Simulation summary

According to r2SCAN with a full core hole, an O atom (of a hydroxyl; neighbours Ga at 1.89 Å (which has 5 O), Ga at 1.90 Å (5 O); H at 1.004 Å; 1.0 Å from the defect) at interstitial H (charge +1; as a hydroxyl; nearest metals Zn at 2.4 Å, Ga at 2.6 Å, Ga at 2.6 Å, Zn at 2.8 Å and Zn at 2.8 Å) in amorphous Ga-Zn oxide (Ga:Zn = 5:1) (1 eV broadening, energy scale calibrated to ZnO's measured peak) (remark: not checked against measurements; a learned potential made the glass) has an O K-edge absorption cross section at the 1st of 3 peaks of 0.94 Mb, a maximum cross-section σ_max of O K-edge absorption peak 2 of 3 of 1.28 Mb and a maximum cross-section of the 3rd of 3 peaks in the O K-edge absorption spectrum of 0.79 Mb.

At the HSE06 ΔSCF on r2SCAN+rVV10 geometries level, a C atom (in CH3O; bonded to 3 H and O) of reacted HCHO (turned into CH3O (with H from the slab, on Si)) on Si0.5Ge0.5(100)-2×1 with 1 ML of H (one on every dimer atom) (surface concentration Γ = 0.82 nm⁻²) (remark: one random arrangement of the alloy; other products may be lower) shows a C 1s binding energy (referenced to the vacuum level of the adsorbate-free surface, calibrated to one measured line) of 290.89 eV.

At the ωB97M-V/SMD//B3LYP-D4 with no outer waters level, the ligand-exchange equilibrium [Hf(OH)4(H2O)2] + C4H7NO4 ⇌ [Hf(C4H5NO4)(OH)2(H2O)3] + H2O in water (ligand, in any protonation state: iminodiacetate) (remark: not checked against measurements, and ωB97M-V/SMD's mean absolute error on binding constants is 9.3 log units) shows a log10 equilibrium constant (25 °C) of 11.9 and a standard-state reaction Gibbs free energy (25 °C) of -67.7 kJ/mol.

At the HSE level, Mo atom occupying the N lattice site of a freestanding h-BN single layer (remark: such values missed their lab check) shows a (+/0) donor level above the valence band of 0.94 eV, an ε(+1/0) vs. vacuum of -5.62 eV, a (0/-) acceptor level above the valence band of 4.42 eV and an ε(0/-1) vs. vacuum of -2.14 eV.

At the ωB97M-V/SMD//B3LYP-D4 level, the fourth intermediate in the aqueous cleavage of the Si-N bond of SiF3-N(CH3)SiH3 (a cluster model of SiCN) by water (helped by H3PO4) (3 further explicit waters, etchant at 1 mol/L, associative path; at this point: adduct) shows a Wiberg bond index of the Si–N bond to the leaving group of 0.44, a net atomic charge of the silicon centre from intrinsic atomic orbitals of 2.00 e, a leaving-nitrogen IAO charge of -0.80 e and a Si–O Wiberg index for the newly created bond of 0.71.

According to PBE0-D3(BJ) on r2SCAN+rVV10 geometries, the reaction Ti-O + H2 → Ti-H + H-O of one molecule with one Ti-O bond in SrTiO3 in non-crystalline form (at one 1.8 Å bond picked as typical, with the attacked Ti bonded to 4 O, and the leaving O to 1 Ti and 4 Sr at angles of 83°, 86°, 106° and 120° to the bond) (remark: not checked against measurements; a learned potential made the glass; the search is unsure in glasses with a metal) has an E(pre-reaction complex) − E(empty glass) − E(free molecule) of -0.17 eV.

According to r2SCAN+rVV10, the band of the antisymmetric C-H stretch of CH3 bonded to Al (2 modes per cell) at the reacting site after the step SiMe3* → SiMe2* + Me* (earlier: SiMe3(NMe2) dissociates at its bond to NMe2) on bare Al(111) (1.1 nm² cell) (remark: such values missed their lab check in r2SCAN+rVV10; the product may have lower forms) has a position of the band's lowest-lying mode in the harmonic approximation of 3060 cm⁻¹ and an ω_harm (highest mode of the band) of 3078 cm⁻¹.

According to r2SCAN-D4//ωB97X-D3(BJ), the gas-phase oxidative addition of HBr to NiCl2 to form NiHBrCl2 (remark: the same calculation in ωB97M-V missed its lab check on transition metals' reaction enthalpies; spin-contaminated; a species has a lower, rearranged form) has an enthalpy of reaction at 298 K of 129.3 kJ/mol.